First-principles data

KLiCuPO4 in P32; DFT-r2SCAN; bulk modulus K: 59 GPa
normal spinel Mg2SnO4; DFT-HSE06; calculated band gap: 3.83 eV
ordered In0.125Al0.875Sb in C2, monoclinic; HSE06 with spin-orbit coupling; calculated band gap: 1.52 eV
HfZr3CN3 in Pm-3m, cubic; DFT-r2SCAN; E_f: -1.72 eV per atom
Sr4Ti2SnO10 in Cmce, orthorhombic; DFT-HSE06; E_f: -2.93 eV per atom
K2PbSnBr2Cl4 in P21/m; r2SCAN+rVV10; theoretical density: 4.04 g/cm^3; energy relative to competing phases: 12 meV/atom; E_coh: 3.27 eV per atom
Pd2Ta5Mo2N6 in P63/mmc; r2SCAN+rVV10; calculated band gap: 0.00 eV
NaGaSe2 in I-42d, tetragonal, (110) face; DFT-r2SCAN; E_surf: 0.38 J m⁻²